## monoclinic Hf3CN2 (No. 15), substitutional F impurity at the N site (site 1 of 2), 1 in 12
PBE results
remark: doubtful
ΔE_sub: 0.5 eV

## trigonal Ni9Al2Ge (0001) surface (No. 164), 18.3 Å film
r2SCAN results
total magnetic moment per atom: 0.2 Bohr magnetons per atom